Computed values

crystal, space group, system, method, result, experimental value
magnesium sulfide (MgS), "P6₃mc, No. 186", -, DFT-PBE, lowest optical phonon at the zone centre (negative if imaginary) 45.12 cm⁻¹, -
MgZnSSe, "Pmm2, No. 25", -, DFT-PBE, lowest optical phonon at the zone centre (negative if imaginary) 82.41 cm⁻¹; mean electronic relative permittivity 5.357, -
MgCu₅O₆, "Cm, No. 8", -, MACE-MPA-0 (machine-learned potential), lowest optical phonon at the zone centre (negative if imaginary) 61.73 cm⁻¹, -
ZnSiN2, R3m, at 6 GPa, PBE+D3(BJ), lowest optical phonon at the zone centre (negative if imaginary) 158.7 cm⁻¹, -
LaTaFe4Si4, C2/m, -, SevenNet-0 (machine-learned potential), lowest optical phonon at the zone centre (negative if imaginary) 62.72 cm⁻¹, -
HfPtSe₂Te₂, "P2/m, No. 10", -, PBE+D3(BJ), lowest optical phonon at the zone centre (negative if imaginary) -80.33 cm⁻¹, -
molybdenum diselenide (MoSe₂), -, two-dimensional structure, SCAN, lowest optical phonon at the zone centre (negative if imaginary) 173.8 cm⁻¹, -
zinc blende aluminum phosphide, -, +1.12% shear strain between [110] and [001], PET-OMAD-S (machine-learned potential), lowest optical phonon at the zone centre (negative if imaginary) 430.5 cm⁻¹, -
TaRe₂, "I4/mmm, No. 139", -, DFT-PBE, lowest optical phonon at the zone centre (negative if imaginary) 122.6 cm⁻¹, -
MgGaCH, P4/mmm, -, SevenNet-l3i5 (machine-learned potential), lowest optical phonon at the zone centre (negative if imaginary) -624.4 cm⁻¹, -
lanthanum aluminate (LaAlO₃), "I4/mcm, No. 140", -, DFT-PBEsol, lowest optical phonon at the zone centre (negative if imaginary) -27.41 cm⁻¹; mean electronic relative permittivity 4.761, LaAlO3 (phase not stated): electronic permittivity 4
Hf₃Sn, "Fm3̄m, No. 225", -, DFT-r2SCAN, lowest optical phonon at the zone centre (negative if imaginary) 91.73 cm⁻¹, -
cubic rubidium hexafluorosilicate, "Fm3̄m, No. 225", +1% uniaxial strain along [001], DFT-PBE, lowest optical phonon at the zone centre (negative if imaginary) 48.84 cm⁻¹; mean electronic relative permittivity 1.874; long-wavelength refractive index (mean over directions) 1.369; birefringence (extraordinary less ordinary index) 0.001, unstrained Rb2SiF6 (Fm-3m): refractive index 1.3534 (at 589 nm)
ordered Ge₀.₅Sn₀.₅N, "R3̄m, No. 166", -, rVV10, lowest optical phonon at the zone centre (negative if imaginary) -148.2 cm⁻¹, -
cubic CaMoO₃, -, at 6 GPa, DFT-PBEsol, lowest optical phonon at the zone centre (negative if imaginary) 38.64 cm⁻¹, -
CsTlBr₂, "P3̄m1, No. 164", -, DFT-PBEsol, lowest optical phonon at the zone centre (negative if imaginary) 29.06 cm⁻¹, -
C40 tungsten disilicide, -, -1% biaxial strain in the (11-20) plane, DFT-PBEsol, lowest optical phonon at the zone centre (negative if imaginary) 157.0 cm⁻¹, -
ordered Sn₀.₂₅Ge₀.₇₅, "P3̄m1, No. 164", "+1.6% biaxial strain in the (0001) plane, other dimensions held", PET-OMat-S (machine-learned potential), lowest optical phonon at the zone centre (negative if imaginary) 30.22 cm⁻¹, -
wurtzite aluminum nitride, -, "+1.6% biaxial strain in the (10-10) plane, other dimensions held", DFT-PBEsol, lowest optical phonon at the zone centre (negative if imaginary) 232.7 cm⁻¹; mean electronic relative permittivity 4.632, unstrained AlN (P63mc): electronic permittivity 4.6
GaAl₂N₃, "I4̄m2, No. 119", -, DFT-PBEsol, lowest optical phonon at the zone centre (negative if imaginary) 211.3 cm⁻¹, -
ordered Si₀.₅Ge₀.₅, "Pmma, No. 51", -1.2% biaxial strain in the (100) plane, WC, lowest optical phonon at the zone centre (negative if imaginary) 95.61 cm⁻¹, -
LuRu₃Si₂, "P6/mmm, No. 191", -, PET-MAD-S 1.6 (machine-learned potential), lowest optical phonon at the zone centre (negative if imaginary) 66.88 cm⁻¹, -
TiTaNb₂Co₈, "R3m, No. 160", -, MACE-MPA-0 (machine-learned potential), lowest optical phonon at the zone centre (negative if imaginary) 71.95 cm⁻¹, -
WMo3Ni2Pt2, Pmm2, -, PET-OMat-S (machine-learned potential), lowest optical phonon at the zone centre (negative if imaginary) 89.19 cm⁻¹, -
Hf₂N₂S, "P6₃/mmc, No. 194", -1.5% biaxial strain in the (0001) plane, DFT-PBEsol, lowest optical phonon at the zone centre (negative if imaginary) 54.38 cm⁻¹, -
Li3Cd, Fm-3m, -, PET-OMat-S (machine-learned potential), lowest optical phonon at the zone centre (negative if imaginary) 168.9 cm⁻¹, -
cubic perovskite barium titanate, -, +0.75% shear strain between [110] and [001], PET-OMAD-S (machine-learned potential), lowest optical phonon at the zone centre (negative if imaginary) -192.9 cm⁻¹, -
anti-Ruddlesden-Popper Sr₄Sb₂O, "I4/mmm, No. 139", on the lattice of Sr4Bi2O, DFT-r2SCAN, lowest optical phonon at the zone centre (negative if imaginary) -53.62 cm⁻¹, -
Nb₆As₅P, "C2, No. 5", -, DFT-PBE, lowest optical phonon at the zone centre (negative if imaginary) 113.6 cm⁻¹, -
tin monoxide (SnO), -, "two-dimensional structure, -0.8% biaxial strain in its plane", PBE+D3, lowest optical phonon at the zone centre (negative if imaginary) 88.09 cm⁻¹, -
ScInAl₂N₄, "I4̄, No. 82", "+2% biaxial strain in the (001) plane, other dimensions held", DFT-PBE, lowest optical phonon at the zone centre (negative if imaginary) 183.6 cm⁻¹; mean electronic relative permittivity 6.144; long-wavelength refractive index (mean over directions) 2.479; birefringence (extraordinary less ordinary index) -0.060, -
WSTe, "R3m, No. 160", at 4 GPa, PBE+D3(BJ), lowest optical phonon at the zone centre (negative if imaginary) 156.9 cm⁻¹; mean electronic relative permittivity 16.33; long-wavelength refractive index (mean over directions) 4.041, -